DFT results

## intermetallic FeAg [#123]
PBEsol results
remark: doubtful: the cell and its end members may not have kept one structure
ΔH_mix from the Fm-3m end members Ag and Fe: 391.5 meV/atom

## intermetallic Fe3Ag [#221]
AM05 results
remark: doubtful: it includes the strain energy of another functional's geometry
ΔH_mix from the Fm-3m end members Ag and Fe: 355.0 meV/atom